DFT results

## the gas-phase dissociative ionization e⁻ + Zr(OiPr)3 → Zr(OiPr)2 + OiPr⁺ (rearranged) + 2 e⁻
ωB97M-V//ωB97X-D3(BJ) results
remark: not checked against measurements; a ground state's spin is unsure; spin-contaminated
E<sub>th</sub> (thermochemical, 0 K): 10.75 eV